According to LDA on r2SCAN+rVV10 geometries, Al substituting for Hf at the 180° domain wall on (100) in ferroelectric orthorhombic (Pca2_1) HfO₂ (with the tetragonal pattern reversed and the polar layers in register, charge -1, defect at (0, 0, 0) of the non-polar parent's cell, one defect per 51 Å² of wall) (remark: not checked against measurements; the wall slides freely from some places; the wall is held partway through a step, so it depends on the defects' spacing; uncorrected for its images' field, which can attract the wall) has a domain-wall binding energy of the defect (positive = bound) of 0.326 eV.
According to HSE06 ΔSCF on r2SCAN geometries, an In atom (with a share of the trapped electrons; neighbours O at 2.11, 2.21, 2.24 and 2.25 Å; nearest metal Zn at 2.58 Å; 1.52 Å from the defect) at an O vacancy (charge 0; the missing O was bonded to 1 In, 1 Ga and 1 Zn; nearest metals In at 1.5 Å, Zn at 1.7 Å, Ga at 2.7 Å, Zn at 2.9 Å and Zn at 3.5 Å) in underdense amorphous InGaZnO₄ of density 4.75 g/cm³ (remark: not checked against measurements; a learned potential made the glass; includes a lasting rearrangement of the glass) has a ΔE_B(In 3d) with respect to the pristine-film In average of -1.17 eV.